First-principles data

formula & symmetry & method & density [g/cm³] & energy above competing phases [meV/atom] & cohesive energy [eV/atom] & states at Fermi level [per eV per atom] \\
\hline
Rb7LiHf22Te48 & P1 & r2SCAN+rVV10 & 6.71 & 41 & 4.52 & 0.00 \\